First-principles data

surface of amorphous InGaZnO4, initially clean, with HCl adsorbed at an areal density of 7.7 nm⁻², lateral cell area of 1.16 nm²
functional: r2SCAN+rVV10
remark: a rebuilt layer, which a real surface needn't reach; from a provisional projection; one patch of a glass that a learned potential made
mean ICOHP of the intact back bonds to O before the modification (surface Ga bonded to 1 Cl of the added atoms): -6.00 eV
mean ICOHP of the intact back bonds to O after the modification (surface Ga bonded to 1 Cl of the added atoms): -5.41 eV